{"compound": "Al1 Ga2 In3 Se3 Te3", "system": "two-dimensional (2D) nanosheet", "method": "PBEsol", "remark": "doubtful: the cell and its end members may not have kept one structure", "energy of mixing from InGaSeTe and InAlSeTe as such sheets [meV/atom]": -2.373}
{"compound": "Al1 Ga1 In2 Se2 Te2", "system": "two-dimensional (2D) nanosheet", "method": "PBE", "remark": "doubtful: the cell and its end members may not have kept one structure", "energy of mixing from InGaSeTe and InAlSeTe as such sheets [meV/atom]": -3.974}
{"compound": "In4AlGa3Se4Te4", "system": "sheet", "method": "PBE", "remark": "doubtful: the cell and its end members may not have kept one structure", "energy of mixing from InGaSeTe and InAlSeTe as such sheets [meV/atom]": -2.678}